Computed values

Task: estimate the HSE06 hybrid DFT result for GdFe3(BO3)4 (R32).
Answer: incompressibility 182 GPa

Q: What does B3LYP give for europium oxysulfate (C2/c, No. 15)?
A: The spin moment at the Eu site is 5.89 μB and the spin moment at the O site is 0.05 μB.

Q: What does G0W0 and the Bethe-Salpeter equation, for the lowest exciton, which may be dark or indirect give for Na2ZnSn2S6 (Fdd2) (on the r2SCAN+rVV10 structure)?
A: The calculated optical band gap is 3.16 eV.
When Na2ZnSn2S6 (Fdd2) is measured, the band gap is 2.71 eV (orthorhombic).

Q: What does mBJ give for Rb4Ge(P2S6)2 (C2/c, No. 15) (after r2SCAN+rVV10 structural relaxation)?
A: The calculated bandgap energy is 2.93 eV.
In experiments on Rb4Ge(P2S6)2 (monoclinic), the band gap is 3.0 eV.